| Formula | Symmetry | Theory | Highest magnetic moment on any atom [μB] | J<sub>s</sub> [T] | Absolute DOS spin polarization at E<sub>F</sub> [%] | Energy gain of the FM state over the most stable alternative spin configuration [meV per magnetic atom] |
|---|---|---|---|---|---|---|
| MnPtTe3 | P-3m1 | r²SCAN+rVV10 | 4.05 | 0.00 | 0.0 | -319 |